Calculated properties

According to RPBE on r2SCAN+rVV10 geometries, a shorted capacitor of polar (Pca21) Hf0.5Zr0.5O2 (001) between W(001) electrodes (8 cation planes thick, ordered alloy, bcc W strained to fit the film, abrupt single-domain model, polarization counted from cubic fluorite) (remark: the same calculation in r2SCAN+rVV10 missed its lab check; the electrode is strained by up to 5.2%; includes any change in the interface's bonding) has an electron barrier with polarization pointing away from the electrode minus that with it pointing toward the electrode of -0.30 eV. At the RPBE on r2SCAN+rVV10 geometries level, a shorted capacitor of tetragonal (P4mm) KNbO3 (001) between Ru-ended RuAl(001) electrodes (16 cation planes thick, ending in NbO2 below and KO above, CsCl-type RuAl strained to fit the film, abrupt single-domain model, at the bottom electrode) (remark: the same calculation in r2SCAN+rVV10 missed its lab check; the electrode is strained by up to 5.8%; sensitive to the k-mesh; carriers spilled into the film in r2SCAN+rVV10, so barriers and fields reflect a pinned band edge, not the interface; includes any change in the interface's bonding) shows an electron barrier with polarization pointing away from the electrode minus that with it pointing toward the electrode of 0.76 eV. At the r2SCAN+rVV10 level, a shorted capacitor of wurtzite Al0.67Sc0.33N (0001) between Mo(110) electrodes (8 cation planes thick, ordered alloy with zigzag chains of the rarer cation, bcc Mo strained to fit the film, abrupt single-domain model, with Al in place of all the outermost cations at its top interface, at the bottom electrode) (remark: this method missed its lab check; includes any change in the interface's bonding) shows an electron barrier with polarization pointing away from the electrode minus that with it pointing toward the electrode of -0.52 eV and an effective screening length λ of -0.021 Å. According to TASK on r2SCAN+rVV10 geometries, a shorted Hf$_{0.5}$Zr$_{0.5}$O$_{2}$-based FeCAP (Pca21 phase, (111) orientation) with Pt(111) electrodes (6 cation planes thick, ordered alloy, fcc Pt strained to fit the film, abrupt single-domain model, polarization counted from cubic fluorite, with Nb in place of all the outermost cations and 1/2 O added for each outermost cation at its top interface, at the bottom electrode) (remark: the same calculation in r2SCAN+rVV10 missed its lab check; an electrode reconstructed; rough, as the potential in the film isn't linear; includes any change in the interface's bonding) has an electron barrier with polarization pointing away from the electrode minus that with it pointing toward the electrode of 0.10 eV.